Computed values

formula  symmetry  system  method  net spin moment [Bohr magnetons per atom]
iron cobalt nitride (Fe6Co2N)  No. 139  (101) face, 12.3 Å film  DFT-HSE06  2.42